DFT results

r²SCAN+rVV10 gives LaYAg2Bi4 (space group P4mm) a 450 nm reflectance of 53 %, a 550 nm reflectance of 51 %, a 633 nm reflectance of 52 % and a 650 nm reflectance of 51 %.

r2SCAN predicts that potassium triniobate (KNb3O8) (space group Cmcm) has an enthalpy of formation of -2.9 eV per atom.

r2SCAN predicts that La6In2Al (space group P-62m) has an In magnetic moment of -0.12 Bohr magnetons and an Al magnetic moment of -0.09 Bohr magnetons.

r2SCAN predicts that Rh2CuZn (space group Cm) has an interband contribution to ε2 at 3 eV of 15 and an interband contribution to ε2 at 5 eV of 6.1.